First-principles data

Task: estimate the PET-OMAD-S (machine-learned potential) result for Ru in Im-3m.
Answer: energy relative to the hcp structure 650.8 meV/atom